SOGGA run on tetragonal Cl5Fr2MoO [No. 107], neutral Cl interstitial, 36-atom cell (remark: doubtful: the moment doesn't fit the electron count, so bands are partly filled on this k-mesh) finished: total spin magnetic moment of the cell = 3.28 Bohr magnetons, largest atomic spin magnetic moment = 0.690 Bohr magnetons
HISS run on orthorhombic CdHg2Se5Zn2 (100) [No. 44], 8.3 Å film finished: electron affinity = 4.2 eV